Computed values

thermal ALD of Ru on Ru(0001) from Ru(CO)5, then (CH3)3CNH2, doses: 10 Pa for 2 s then 100 Pa for 10 s, with 5 s purges by a mean-field microkinetic model on rev-vdW-DF2 (worse than guessing on published processes) (remark: this model missed its lab check; the model has no sink for the precursor's carbon, so any that stays limits growth; unlimited, CVD-like growth from an endless supply of gas, with solid C favoured) → net Ru GPC at 200 °C 380 atoms/nm², net Ru GPC at 300 °C 38000 atoms/nm², net Ru GPC at 400 °C 130000 atoms/nm²